The reaction Si-H + NH3 → Si-NH2 + H2 of one molecule with one Si-H bond in a-Si:H supercell of composition H₁₂Si₁₀₈ (hydrogen atomic fraction 10%) (at one 1.5 Å bond picked for a low transition state, with the attacked Si bonded to H at 1.50, Si at 2.35, Si at 2.36 and Si at 2.38 Å, and the leaving H to 1 Si) was studied in transition-state theory on r2SCAN+rVV10 (remark: not checked against measurements; a learned potential made the glass; other bonds change too; may be several orders of magnitude too high; the highest of 2 saddles; includes the molecule's move from another atom, where it may react more easily; rough, as the saddle's unstable mode wasn't resolved; no tunnelling or back reaction), where its log₁₀ k (k in s⁻¹, from the reactant complex, 25 °C) equals -20.6.

Within rev-vdW-DF2 + harmonic transition-state theory, migration of atomic nitrogen into the Ir(211) stepped surface (the most weakly bound atom of an adsorbed layer of 5.5 N atoms/nm² (4 per cell), with the others left on the surface, from its most stable site on the surface to that up to 2.15 Å deep) (remark: not checked against measurements; metastable, as a structure with two adatoms bonded lies lower) is found to have a rate constant at 200 °C expressed as log₁₀(k/s⁻¹) of -9.2, a rate constant at 300 °C expressed as log₁₀(k/s⁻¹) of -5.4 and a rate constant at 400 °C expressed as log₁₀(k/s⁻¹) of -2.7.

Within rev-vdW-DF2 + harmonic transition-state theory, outward diffusive transport of N at the mixed Ni–Si termination of NiSi(010) (axes b < a < c, the most weakly bound atom of an adsorbed layer of 10.4 N atoms/nm² (6 per cell), with the others left on the surface, from its most stable site up to 2.15 Å deep to that on the surface) (remark: not checked against measurements; a host atom moved far off its site; metastable, as a structure with a displaced host atom lies lower; a lower route may have been missed; a lower minimum on the inner side makes the barrier from there higher; the saddle leads to a state with a displaced host atom) is found to have a rate constant at 200 °C expressed as log₁₀(k/s⁻¹) of 4.2, a rate constant at 300 °C expressed as log₁₀(k/s⁻¹) of 5.8 and a rate constant at 400 °C expressed as log₁₀(k/s⁻¹) of 6.8.

outward diffusion of B at the Si-terminated MnP-type RhSi(011) surface (axes b < a < c, 1.3 B atoms/nm², from its most stable site 2.15 to 4.3 Å deep to that up to 2.15 Å deep) was studied in RPBE + harmonic transition-state theory on rescaled rev-vdW-DF2 geometries and vibrations (remark: not checked against measurements), where its rate constant at 200 °C expressed as log₁₀(k/s⁻¹) equals 1.4, its rate constant at 300 °C expressed as log₁₀(k/s⁻¹) equals 3.4 and its rate constant at 400 °C expressed as log₁₀(k/s⁻¹) equals 4.8.

The reaction Si-O + NH3 → Si-NH2 + H-O of one molecule with one Si-O bond in glassy ZrSiO₄ (at one 1.64 Å bond picked as typical, with the attacked Si bonded to 4 O, and the leaving O to 2 Si at an angle of 120° to the bond) was studied in transition-state theory on r2SCAN+rVV10 (remark: not checked against measurements; a learned potential made the glass; other bonds change too; the search is unsure in glasses with a metal; the highest of 2 saddles; includes the molecule's move from another atom, where it may react more easily; no tunnelling or back reaction), where its log₁₀ k (k in s⁻¹, from the reactant complex, 400 °C) equals -5.8 and its log₁₀ k (k in s⁻¹, from the reactant complex, 900 °C) equals 2.2.

Within BEEF-vdW + harmonic transition-state theory on rescaled rev-vdW-DF2 geometries and vibrations, outward diffusion of N at the Cu(100) surface (the most weakly bound atom of an adsorbed layer of 5.1 N atoms/nm² (3 per cell), with the others left on the surface, from its most stable site up to 2.15 Å deep to that on the surface) (remark: not checked against measurements) is found to have a rate constant at 200 °C expressed as log₁₀(k/s⁻¹) of 8.1, a rate constant at 300 °C expressed as log₁₀(k/s⁻¹) of 8.9 and a rate constant at 400 °C expressed as log₁₀(k/s⁻¹) of 9.5.

Within BEEF-vdW + harmonic transition-state theory on rescaled rev-vdW-DF2 geometries and vibrations, outward diffusion of H at the ferromagnetic Ni(111) surface (the most weakly bound atom of an adsorbed layer of 14.7 H atoms/nm² (7 per cell), with the others left on the surface, from its most stable site up to 2.15 Å deep to that on the surface, no tunneling) (remark: not checked against measurements; the saddle leads to a state with another adatom moved) is found to have a rate constant at 200 °C expressed as log₁₀(k/s⁻¹) of 10.5, a rate constant at 300 °C expressed as log₁₀(k/s⁻¹) of 10.9 and a rate constant at 400 °C expressed as log₁₀(k/s⁻¹) of 11.2.

Within RPBE + harmonic transition-state theory on rescaled rev-vdW-DF2 geometries and vibrations, outward diffusion of N at the Sc-terminated ScSi(010) surface (axes c < a < b, 1.7 N atoms/nm², from its most stable site 2.15 to 4.3 Å deep to that up to 2.15 Å deep) (remark: not checked against measurements; run without spin, though it may be magnetic) is found to have a rate constant at 200 °C expressed as log₁₀(k/s⁻¹) of 2.7, a rate constant at 300 °C expressed as log₁₀(k/s⁻¹) of 4.5 and a rate constant at 400 °C expressed as log₁₀(k/s⁻¹) of 5.7.

O penetration into Pt(111) (the most weakly bound atom of an adsorbed layer of 4.2 O atoms/nm² (2 per cell), with the others left on the surface, from its most stable site on the surface to that up to 2.15 Å deep) was studied in rev-vdW-DF2 + harmonic transition-state theory (remark: not checked against measurements), where its rate constant at 200 °C expressed as log₁₀(k/s⁻¹) equals -3.8, its rate constant at 300 °C expressed as log₁₀(k/s⁻¹) equals -0.9 and its rate constant at 400 °C expressed as log₁₀(k/s⁻¹) equals 1.1.

Within RPBE + harmonic transition-state theory on rescaled rev-vdW-DF2 geometries and vibrations, outward diffusive transport of F at the mixed Si–Ti termination of Ti₅Si₃(0001) (2.1 F atoms/nm², from its most stable site 2.15 to 4.3 Å deep to that up to 2.15 Å deep) (remark: not checked against measurements) is found to have a rate constant at 200 °C expressed as log₁₀(k/s⁻¹) of -6.2, a rate constant at 300 °C expressed as log₁₀(k/s⁻¹) of -2.9 and a rate constant at 400 °C expressed as log₁₀(k/s⁻¹) of -0.6.

Within transition-state theory on r2SCAN+rVV10, the reaction Ge-Ge + CH3OH → Ge-OCH3 + H-Ge of one molecule with one Ge-Ge bond in glassy GeSe (at one 2.47 Å bond picked as typical, with the attacked Ge bonded to 2 Se and 2 Ge, and the leaving Ge to 2 Se and 2 Ge at angles of 91°, 102° and 151° to the bond) (remark: not checked against measurements; a learned potential made the glass; may be several orders of magnitude too high; no tunnelling or back reaction) is found to have a log₁₀ k (k in s⁻¹, from the reactant complex, 25 °C) of -31.4 and a log10 of the number of reactions per bond per second at 25 °C when equilibrated with the gas at 1 bar of -31.4.

F penetration into W(100) (1.2 F atoms/nm², from its most stable site up to 2.15 Å deep to that 2.15 to 4.3 Å deep) was studied in r2SCAN+rVV10 + harmonic transition-state theory on rescaled rev-vdW-DF2 geometries and vibrations (remark: not checked against measurements), where its rate constant at 200 °C expressed as log₁₀(k/s⁻¹) equals 3.6, its rate constant at 300 °C expressed as log₁₀(k/s⁻¹) equals 5.0 and its rate constant at 400 °C expressed as log₁₀(k/s⁻¹) equals 6.0.

H penetration into Mo(111) (the most weakly bound atom of an adsorbed layer of 15.5 H atoms/nm² (8 per cell), with the others left on the surface, from its most stable site up to 2.15 Å deep to that 2.15 to 4.3 Å deep, no tunneling) was studied in rev-vdW-DF2 + harmonic transition-state theory (remark: not checked against measurements; the saddle leads to a state with another adatom moved), where its rate constant at 200 °C expressed as log₁₀(k/s⁻¹) equals 9.6, its rate constant at 300 °C expressed as log₁₀(k/s⁻¹) equals 10.3 and its rate constant at 400 °C expressed as log₁₀(k/s⁻¹) equals 10.7.

The reaction W-O + NH3 → W-NH2 + H-O of one molecule with one W-O bond in glassy WO₃ (at one 1.93 Å bond picked as typical, with the attacked W bonded to 6 O, and the leaving O to 2 W at an angle of 109° to the bond) was studied in transition-state theory on r2SCAN+rVV10 (remark: not checked against measurements; a learned potential made the glass; its cells are open ones, with large voids; may be several orders of magnitude too high; the search is unsure in glasses with a metal; the attacked bond doesn't fully break; no tunnelling or back reaction), where its log₁₀ k (k in s⁻¹, from the reactant complex, 25 °C) equals -8.6 and its log10 of the number of reactions per bond per second at 25 °C when equilibrated with the gas at 1 bar equals -8.6.

inward hopping of O atoms at the TiSi(210) surface with Si/Ti termination (axes b < c < a, the most weakly bound atom of an adsorbed layer of 10.3 O atoms/nm² (10 per cell), with the others left on the surface, from its most stable site up to 2.15 Å deep to that 2.15 to 4.3 Å deep) was studied in rev-vdW-DF2 + harmonic transition-state theory (remark: not checked against measurements), where its rate constant at 200 °C expressed as log₁₀(k/s⁻¹) equals -16.8, its rate constant at 300 °C expressed as log₁₀(k/s⁻¹) equals -11.6 and its rate constant at 400 °C expressed as log₁₀(k/s⁻¹) equals -8.0.

H penetration into Ru(101̄0) (the most weakly bound atom of an adsorbed layer of 10.1 H atoms/nm² (7 per cell), with the others left on the surface, from its most stable site on the surface to that up to 2.15 Å deep, no tunneling) was studied in BEEF-vdW + harmonic transition-state theory on rescaled rev-vdW-DF2 geometries and vibrations (remark: not checked against measurements), where its rate constant at 200 °C expressed as log₁₀(k/s⁻¹) equals 2.2, its rate constant at 300 °C expressed as log₁₀(k/s⁻¹) equals 4.1 and its rate constant at 400 °C expressed as log₁₀(k/s⁻¹) equals 5.4.